Simulation summary

- amorphous InGaZnO4 (cooled at 3 K/ps), O atom (bonded to 1 Ga and 2 Zn; 2.45 Å from the defect) at an O vacancy holding one H (charge -1; as H on metal; the missing O was bonded to 1 Ga and 3 Zn; nearest metals Zn at 2.0 Å, Ga at 2.0 Å, In at 2.1 Å, Zn at 2.8 Å and Ga at 2.9 Å): r2SCAN (remark: not checked against measurements; a learned potential made the glass; metals trap two of the electrons, and in HSE06 such forms are almost never as stable as charge +1; without the cell's charged background, about 0.2 eV higher per unit of positive charge; with the core hole its sign may differ) O 1s BE shift (initial state only) vs. mean O BE of the defect-free film -0.23 eV, O 1s BE shift (initial state only, same atom, defective minus pristine) -0.10 eV
- non-crystalline In2O3, O atom (of a hydroxyl; neighbours In at 2.20 Å (which has 5 O), In at 2.24 Å (6 O), In at 2.35 Å (6 O); H at 0.990 Å; 0.99 Å from the defect) at interstitial H (charge -1; as a hydroxyl; nearest metals In at 2.6 Å, In at 2.7 Å, In at 2.8 Å, In at 2.9 Å and In at 3.0 Å): r2SCAN (remark: not checked against measurements; a learned potential made the glass; metals trap two of the electrons, and in HSE06 such forms are almost never as stable as charge +1; includes a lasting rearrangement of the glass; without the cell's charged background, about 0.2 eV higher per unit of positive charge; with the core hole its sign may differ) O 1s BE shift (initial state only) vs. mean O BE of the defect-free film 0.82 eV, O 1s BE shift (initial state only, same atom, defective minus pristine) 0.62 eV